DFT-PBE gives Tl [P63/mmc] (under -1% of biaxial strain in the (0001) plane) a density of states N(E) averaged over approximately EF ± 0.4 eV of 0.464 states/eV per atom.

DFT (LDA) predicts that a sheet of Sn2Ge2H (with F for the outermost H) has an avg. NN distance rNN of 2.268 Å, a z_max − z_min of the atomic positions of 14.90 Å and a distance from a substituent to the closest unsubstituted atom of the slab of 1.900 Å.

SevenNet-l3i5 (machine-learned potential) gives TaSiC2 [P63mc] an isotropic shear modulus μ (Hill approximation) of 71.52 GPa, a Hill-averaged Young's modulus of 191.6 GPa, an elastic modulus C11 of 318.4 GPa, an elastic modulus C12 of 132.2 GPa, an elastic modulus C13 of 142.4 GPa and an elastic modulus C33 of 316.8 GPa.

PBE+D3(BJ) gives a (11-20)-oriented Al2Sn surface [P6222] (t_film = 11.2 Å) a work function φ of 4.2 eV.

DFT-PBE predicts that the (10-10) surface of Cd6S3TeSe2 [P31m] (13.0 Å film) has a calculated minimum direct band gap of 1.269 eV.

DFT (LDA) predicts that a Se_S center (next to 2 Zr) in calcium zirconium sulfide [Pnma] (sublattice concentration 1/24) has a calculated largest eigenvalue gap in the neighborhood of the Fermi level of 0.337 eV and a calculated HOMO-LUMO gap of 0.337 eV.

DFT-PBE gives a (100)-oriented NiPtGe surface [I-4m2] (t_film = 7.7 Å) an E_surf of 1.3 J m⁻².

PBEsol+D3(BJ) predicts that Si substituting for Sb (site 4 of 4) in In5PSb4 [R3m] (1 in 12) (remark: doubtful) has a density of states N(E) averaged over approximately EF ± 0.4 eV of 0.140 states/eV per atom.

DFT-PBEsol gives a (100)-oriented BiSrBa surface [Imm2] (t_film = 5.1 Å) an electron affinity (EA) of 2.0 eV.

SCAN gives Zn substituting for Al (next to 10 Al and 3 Co) in Co2Al5 [P63/mmc] (1 in 20) (remark: doubtful: it includes the strain energy of another functional's geometry) a substitutional energy of 0.5 eV.

DFT-r2SCAN predicts that a neutral I_i center in Al2La2I [P63/mmc] (supercell of 40 atoms) has a density of states N(E) averaged over approximately EF ± 0.4 eV of 0.451 states/eV per atom.

DFT (LDA) predicts that AlSc2InO6 [R3] has a CBM effective mass of 0.49 mₑ.

PW91 predicts that a N_O center (site 4 of 4) in ordered Mg0.75Zn0.25O [Pmm2] (sublattice concentration 1/16) (remark: doubtful: the moment doesn't fit the electron count, so bands are partly filled on this k-mesh) has a calculated largest eigenvalue gap in the neighborhood of the Fermi level of 1.919 eV and a calculated HOMO-LUMO gap of 0.000 eV.

RPBE gives a (0001)-oriented Ni3Hf surface [P63/mmc] (t_film = 10.7 Å) (remark: doubtful: it includes the strain energy of another functional's geometry) an E_surf of 2.1 J m⁻².

r2SCAN+D3(BJ) predicts that BiSbSTe2 [R3m] (remark: doubtful: it includes the strain energy of another functional's geometry) has a formation energy per atom of -0.2 eV/atom.

DFT (LDA) gives a nanosheet of α-stannous oxide (number of layers: 2) a valence band maximum below the vacuum level of 4.8 eV. Experiment gives SnO (P4/nmm) an ionisation energy of 4.65 eV (film, p-type, measured in air, photoelectron spectroscopy in air).

DFT-PBEsol predicts that a (111)-oriented fcc cobalt surface (t_film = 10.0 Å) has an avg. NN distance rNN of 2.412 Å, an extent of the slab's atomic coordinates along the surface normal of 7.920 Å and a minimum nearest-neighbour distance of 2.403 Å.

PBE+D3(BJ) gives the (11-20) surface of CuGaSTe [R3m] (4.0 Å film) (remark: doubtful: it includes the strain energy of another functional's geometry) an E_surf of 0.4 J m⁻².

DFT-PBEsol gives HfZrTiN3 [C2] a volume per atom of 11 Å3/atom.

DFT-PBE gives SnNa8GeO6 [P1] a calculated E_gap of 1.8 eV.

CHGNet 0.3.0 (machine-learned potential) predicts that VScCaSrO6 [I-4] (remark: doubtful: the cell and its end members may not have kept one structure) has an alloy formation enthalpy from the I4/m parent compounds Sr2ScVO6 and Ca2ScVO6 of 3.353 meV per atom.

PET-OMAD-S (machine-learned potential) gives a (010)-oriented orthorhombic nickel germanide surface [Pnma] (t_film = 3.5 Å) an E_surf of 1.5 J m⁻².

PBE+D3 gives a (10-11)-oriented In2Na surface [P6/mmm] (t_film = 5.5 Å) (remark: doubtful: it includes the strain energy of another functional's geometry) an E_surf of 0.5 J m⁻².

LAK predicts that a Sn_Al center in AlScAs2 [R-3m] (sublattice concentration 1/7) has a density of states N(E) averaged over approximately EF ± 0.4 eV of 0.194 states/eV per atom.